Simulation summary

| formula | symmetry | system | theory | result |
|---|---|---|---|---|
| CsCl-type rhodium aluminide | - | ε_biax = -2% in the (111) plane | AM05+SOC | electronic DOS in a window of about ±0.2 eV centered on the Fermi energy 0.275 states/eV per atom; average Fermi velocity 5.592 10⁵ m/s |
| RhTa | P4/mmm, No. 123 | - | LDA | electronic DOS in a window of about ±0.2 eV centered on the Fermi energy 0.715 states/eV per atom; average Fermi velocity 6.544 10⁵ m/s |
| Hf3Se4Te2 | C2/m | -3% biaxial strain in the (100) plane | rVV10 | electronic DOS in a window of about ±0.2 eV centered on the Fermi energy 0.176 states/eV per atom; E_strained − E_unstrained 11.10 meV per atom; average in-plane stress (σ_xx + σ_yy)/2 (tensile > 0) -1.968 GPa |
| Au₂Sc₃Mg₃ | P-62m, No. 189 | in the unit cell of Mg₃Sc₃Rh₂ | optB88-vdW | electronic DOS in a window of about ±0.2 eV centered on the Fermi energy 0.795 states/eV per atom |